DFT results

When YCuP₂S₆ [P-31c, No. 163] is calculated with r²SCAN+D3(BJ), the me* is 0.82 m_e. When Na₂LiNiH₆ [Fm-3m, No. 225] (at a pressure of 6 GPa) is calculated with r²SCAN, the electronic density of states near the Fermi level (within about 0.2 eV) is 0.255 states/eV per atom. When C₆H₄ClNO [P2₁, No. 4] is calculated with GW (G0W0 from r²SCAN), the theoretical Eg is 2.17 eV. When Be2HgZn2Se5 [R3m] (+1.5% uniaxial strain along [11-20], other dimensions held) is calculated with r²SCAN, the me* is 0.15 m_e. We ran evGW0@r²SCAN on C₂H₃AuClN [P2₁/m, No. 11] (at a pressure of 1.5 GPa) and found that its theoretical smallest valence-to-conduction band gap at the same k-point is 5.799 eV. When In3AlAs4 [Cm] is calculated with BLYP+D3, the mean atomic volume is 28.4 Å³ per atom. When ScCoTiSi₂ [C2/m, No. 12] (+3% isotropic strain within the (100) plane) is calculated with GGA-PBEsol, the mean atomic volume is 15.1 Å³ per atom. We ran SevenNet-l3i5 (machine-learned potential) on cerium monosilicide [Pnma, No. 62] (uniaxial [010] strain of +1.6%, laterally clamped) and found that its strain energy Es is 1.697 meV atom⁻¹ and its longitudinal stress in uniaxial tension (+) or compression (−) is 1.443 GPa.